Calculated properties

α-Tb₂S₃ / DFT-r2SCAN / vibrational Helmholtz free energy at 50 K 34 meV atom⁻¹ / vibrational Helmholtz free energy at 100 K 31 meV atom⁻¹ / vibrational Helmholtz free energy at 200 K 13 meV atom⁻¹ / vibrational Helmholtz free energy at 298 K -15 meV atom⁻¹ / vibrational Helmholtz free energy at 600 K -143 meV atom⁻¹ / vibrational Helmholtz free energy at 1000 K -373 meV atom⁻¹
Zn(NO₃)₂·2H₂O [P2₁/c, No. 14] / r2SCAN+rVV10 / vibrational Helmholtz free energy at 50 K 156 meV atom⁻¹ / vibrational Helmholtz free energy at 100 K 154 meV atom⁻¹ / vibrational Helmholtz free energy at 200 K 146 meV atom⁻¹ / vibrational Helmholtz free energy at 298 K 133 meV atom⁻¹ / vibrational Helmholtz free energy at 600 K 64 meV atom⁻¹ / vibrational Helmholtz free energy at 1000 K -71 meV atom⁻¹
Ca2Ge3O8 [C2/m] / DFT-r2SCAN / vibrational Helmholtz free energy at 50 K 74 meV atom⁻¹ / vibrational Helmholtz free energy at 100 K 73 meV atom⁻¹ / vibrational Helmholtz free energy at 200 K 66 meV atom⁻¹ / vibrational Helmholtz free energy at 298 K 53 meV atom⁻¹ / vibrational Helmholtz free energy at 600 K -22 meV atom⁻¹ / vibrational Helmholtz free energy at 1000 K -176 meV atom⁻¹
TiAu₄ [I4/m, No. 87] / DFT-r2SCAN / vibrational Helmholtz free energy at 50 K 20 meV atom⁻¹ / vibrational Helmholtz free energy at 100 K 14 meV atom⁻¹ / vibrational Helmholtz free energy at 200 K -14 meV atom⁻¹ / vibrational Helmholtz free energy at 298 K -53 meV atom⁻¹ / vibrational Helmholtz free energy at 600 K -216 meV atom⁻¹ / vibrational Helmholtz free energy at 1000 K -493 meV atom⁻¹
FeAsO₄ [Imma, No. 74] / r2SCAN+U / vibrational Helmholtz free energy at 50 K 75 meV atom⁻¹ / vibrational Helmholtz free energy at 100 K 74 meV atom⁻¹ / vibrational Helmholtz free energy at 200 K 66 meV atom⁻¹ / vibrational Helmholtz free energy at 298 K 51 meV atom⁻¹ / vibrational Helmholtz free energy at 600 K -29 meV atom⁻¹ / vibrational Helmholtz free energy at 1000 K -189 meV atom⁻¹
BaEr₂Se₄ [Pnma, No. 62] / r2SCAN+rVV10 / vibrational Helmholtz free energy at 50 K 22 meV atom⁻¹ / vibrational Helmholtz free energy at 100 K 16 meV atom⁻¹ / vibrational Helmholtz free energy at 200 K -10 meV atom⁻¹ / vibrational Helmholtz free energy at 298 K -47 meV atom⁻¹ / vibrational Helmholtz free energy at 600 K -204 meV atom⁻¹ / vibrational Helmholtz free energy at 1000 K -473 meV atom⁻¹
YHg [Pm-3m, No. 221] / DFT-r2SCAN / vibrational Helmholtz free energy at 50 K 13 meV atom⁻¹ / vibrational Helmholtz free energy at 100 K 3 meV atom⁻¹ / vibrational Helmholtz free energy at 200 K -32 meV atom⁻¹ / vibrational Helmholtz free energy at 298 K -79 meV atom⁻¹ / vibrational Helmholtz free energy at 600 K -268 meV atom⁻¹ / vibrational Helmholtz free energy at 1000 K -579 meV atom⁻¹
CaRhTeO₆ [P312, No. 149] / DFT-r2SCAN / vibrational Helmholtz free energy at 50 K 71 meV atom⁻¹ / vibrational Helmholtz free energy at 100 K 70 meV atom⁻¹ / vibrational Helmholtz free energy at 200 K 62 meV atom⁻¹ / vibrational Helmholtz free energy at 298 K 48 meV atom⁻¹ / vibrational Helmholtz free energy at 600 K -32 meV atom⁻¹ / vibrational Helmholtz free energy at 1000 K -193 meV atom⁻¹
MnP₄O₁₁ [P2₁/c, No. 14] / r2SCAN+U / vibrational Helmholtz free energy at 50 K 99 meV atom⁻¹ / vibrational Helmholtz free energy at 100 K 98 meV atom⁻¹ / vibrational Helmholtz free energy at 200 K 89 meV atom⁻¹ / vibrational Helmholtz free energy at 298 K 75 meV atom⁻¹ / vibrational Helmholtz free energy at 600 K 2 meV atom⁻¹ / vibrational Helmholtz free energy at 1000 K -145 meV atom⁻¹
BaSr₃Te₄ [Pm-3m, No. 221] / r2SCAN+rVV10 / vibrational Helmholtz free energy at 50 K 16 meV atom⁻¹ / vibrational Helmholtz free energy at 100 K 8 meV atom⁻¹ / vibrational Helmholtz free energy at 200 K -23 meV atom⁻¹ / vibrational Helmholtz free energy at 298 K -66 meV atom⁻¹ / vibrational Helmholtz free energy at 600 K -243 meV atom⁻¹ / vibrational Helmholtz free energy at 1000 K -537 meV atom⁻¹
Ge3Sb4O12 [I-43d] / DFT-r2SCAN / vibrational Helmholtz free energy at 50 K 66 meV atom⁻¹ / vibrational Helmholtz free energy at 100 K 63 meV atom⁻¹ / vibrational Helmholtz free energy at 200 K 52 meV atom⁻¹ / vibrational Helmholtz free energy at 298 K 32 meV atom⁻¹ / vibrational Helmholtz free energy at 600 K -63 meV atom⁻¹ / vibrational Helmholtz free energy at 1000 K -244 meV atom⁻¹
C₁₆H₁₀CdN₆S₂ [P-1, No. 2] / r2SCAN+rVV10 / vibrational Helmholtz free energy at 50 K 185 meV atom⁻¹ / vibrational Helmholtz free energy at 100 K 184 meV atom⁻¹ / vibrational Helmholtz free energy at 200 K 177 meV atom⁻¹ / vibrational Helmholtz free energy at 298 K 167 meV atom⁻¹ / vibrational Helmholtz free energy at 600 K 114 meV atom⁻¹ / vibrational Helmholtz free energy at 1000 K 4 meV atom⁻¹